DFT results

r²SCAN on HSE06 geometries run on Si-I, Au_Si-Sn_Si, charge 0, spin 1/2, about Cs symmetry, nucleus: Au with 3 Si at 2.36 to 2.40 Å and 1 Sn at 2.67 Å, part of the defect, 2.4 Å from the atom with the most spin (remark: transition-metal guests' couplings missed their lab check; the orbital term is left out, and may be large) finished: isotropic HFCC of gold-197 = -31.6 MHz, b(¹⁹⁷Au) (A_∥ = A_iso + 2b) = 18.3 MHz